First-principles data

Within r2SCAN, Ag2CdSiS4 in Pmn21 (+2.4% biaxial strain in the (010) plane) (remark: without LO-TO splitting) is found to have a highest phonon wavenumber at q = 0 (without LO–TO splitting) of 511 cm⁻¹.